DFT results

GGA-PBE predicts that the (110) surface of GeSiO4 in I41md (8.7 Å film) has a mean distance to the nearest neighbour of 1.778 Å, a distance between the film's outermost nuclei of 8.452 Å and a shortest distance between two atoms of 1.714 Å.